DFT results

compound	space group	method	net magnetic moment [μB per formula unit]	spontaneous magnetization [T]
Ga3Cm(BO3)4	R32	r²SCAN	7	0.42